DFT results

## clean Si(001)-2×1 at an in-plane strain of +3.0%, reaction 2 Bi (top layer) → Bi2(g) + a dimer vacancy (desorption of a group V dimer) at the two atoms of one dimer (bare Bi and bare Bi), slab model with a 2.51 nm² lateral cell
RPBE//r²SCAN+rVV10 results
remark: not checked against measurements; its electronic state is in doubt
energy change of reaction, final state = separated products: 4.71 eV